DFT results

amorphous InGaZnO4 (cooled at 270 K/ps), O atom (bonded to 2 In and 1 Ga; 2.99 Å from the defect) at an O vacancy holding one H (charge +1; as H on metal; the missing O was bonded to 2 In and 1 Ga; nearest metals Ga at 1.9 Å, In at 2.1 Å, In at 2.5 Å, Ga at 3.5 Å and In at 3.5 Å); HSE06 on r2SCAN geometries (remark: such values missed their lab check; a learned potential made the glass); nuclear quadrupole coupling constant C_Q of ¹⁷O 6.35 MHz